Computed values

crystal	case	functional	remark	work of cleaving inside the Ru, leaving its interfacial layer attached [J/m²]
coincidence interface of Ru(0001) with Ta-terminated WC-type TaN(0001)	16:13 coincidence cell, rotation angle 13.9°, TaN strained by 2.2% and 2.2%	RPBE	not checked against measurements; an idealized interface	4.08